HfZrO4 (hafnium zirconate) (space group Pc), Sc-Al pair (Sc(Hf)–Al(Zr)), polar orthorhombic phase, Hf and Zr in alternate (001) planes, charge -1, spin 1/2, about C1 symmetry, nucleus: Zr with 7 O at 2.01 to 2.41 Å, 2.41 Å from the atom with the most spin; DFT-HSE06 (remark: this charge is never the stable one; the isotropic part is numerically unsure by about 3 MHz; the isotropic part lacks core polarization); isotropic ⁹¹Zr hyperfine coupling a 6.79 MHz
monoclinic zirconium oxide, Nb-Ge pair (Nb(Zr)–Ge(Zr)), charge 0, spin 1/2, about C1 symmetry, nucleus: Zr with 7 O at 2.05 to 2.28 Å, 3.65 Å from the atom with the most spin; PBEsol on HSE06 geometries (remark: hardly checked against measurements for such a metal; this charge is never the stable one; the isotropic part is numerically unsure by about 3 MHz; the isotropic part lacks core polarization); isotropic ⁹¹Zr hyperfine coupling a -6.03 MHz
ZrSiO4 (space group I41/amd), vacancy of O next to interstitial H, charge -2, spin 1/2, about C1 symmetry, nucleus: Zr with 1 H at 1.87 Å and 6 O at 2.23 to 2.66 Å, with the most spin; DFT-HSE06 (remark: hardly checked against measurements for such a metal; much of the isotropic part may be the PAW potential's error; the isotropic part is numerically unsure by about 3 MHz; the orbital term is left out, and may be large; the isotropic part lacks core polarization); isotropic ⁹¹Zr hyperfine coupling a 65.6 MHz